| Compound | Method | Computed direct–fundamental quasiparticle gap difference (G₀W₀, electron–hole interaction neglected) [eV] |
|---|---|---|
| α-SeO2 | G0W0 from r2SCAN | 0.28 |